Crystal; Theory; Net Bader charge on the adsorbate [e]; Work function change on adsorption (one adsorbate per 1.16 nm²) [eV]; Highest harmonic wavenumber of the adsorbate [cm-1]
cyclo[CH(O)CHCHCH2CHCH] adsorbed on Rh(100); rev-vdW-DF2; -0.55; -0.84; 3040